- ZrSnS2Se2, sheet, -1% biaxial strain in its plane: DFT (r2SCAN) mean distance to the nearest neighbour 2.595 Å, height between the outermost atoms 3.230 Å, shortest distance from S to its first shell of neighbours 2.531 Å, longest distance from S to its first shell of neighbours 2.678 Å